We ran PBEsol on PdAgCuSb [#156] and found that its ρλ product along [001] is 11.96 10⁻¹⁶ Ω m². When Be [#194] (under 8 GPa) is calculated with r2SCAN+rVV10, the ρλ product along [001] is 25.07 10⁻¹⁶ Ω m².